{"compound": "NbGeSb", "space_group": "P4/nmm", "method": "vdW-DF-cx", "volume [Å³ per atom]": 18.8}
{"compound": "ordered Rb₂Mg₁.₅Hg₁.₅Te₄", "space_group": "P1̄", "method": "r2SCAN+rVV10", "volume [Å³ per atom]": 35.9}
{"compound": "AlMnCr₂V", "space_group": "R3m", "method": "r²SCAN", "density [g/cm³]": 5.95, "energy above competing phases [meV/atom]": 1, "cohesive energy [eV/atom]": 3.92}
{"compound": "Co₄Fe₃", "space_group": "R3̄", "method": "r²SCAN", "largest atomic moment [μB]": 3.06, "magnetisation [T]": 2.40, "size of the spin polarisation at Fermi level [%]": 55, "lead of parallel spins over the best other order [meV per magnetic atom]": 77}
{"compound": "TaScO₄", "space_group": "I4₁/a", "method": "r2SCAN, of the electrons alone, at long wavelengths", "birefringence": 0.107, "refractive index": 2.220}
{"compound": "rock-salt LaP", "space_group": "Fm3̄m", "method": "r2SCAN+rVV10", "shear modulus [GPa]": 49, "Young's modulus [GPa]": 121}
{"compound": "NiCmO₃", "space_group": "Pnma", "method": "r²SCAN", "density [g/cm³]": 10.65, "energy above competing phases [meV/atom]": -44, "cohesive energy [eV/atom]": 5.75, "states at Fermi level [per eV per atom]": 0.13}
{"compound": "Ba6Ga2N6H3F", "space_group": "P-1", "system": "gap: HSE06, wavelength: 193, period: 100, width: 30, height: 150", "method": "Meep, on r2SCAN with the gap of HSE06", "wire-grid extinction ratio at 193 nm [dB]": 40.3, "wire-grid transmittance at 193 nm [%]": 29}
{"compound": "Bi₂Al₄InSb₃", "space_group": "R3m", "system": "wavelength: 940, thickness: 800, diameter: 10, bias: 2.8, gap: HSE06, bands: hse06", "method": "a photodiode's simulation (drift-diffusion, with HSE06's gap and carriers and r2SCAN's spectrum)", "photodiode bandwidth [GHz]": 102.55, "quantum efficiency at 940 nm [%]": 88, "bandwidth-efficiency product [GHz]": 89.74, "saturation current density [A/cm²]": 35364.2}
{"compound": "PbNb₅Ti₂Zr₂", "space_group": "P4/mmm", "method": "r²SCAN", "volume [Å³ per atom]": 19.4}
{"compound": "BeSbAs", "space_group": "P41212", "method": "r²SCAN", "magnetic moment [μB per atom]": 0.00}
{"compound": "SrC₆F", "space_group": "P6₃/mmc", "method": "r²SCAN", "volume [Å³ per atom]": 10.8}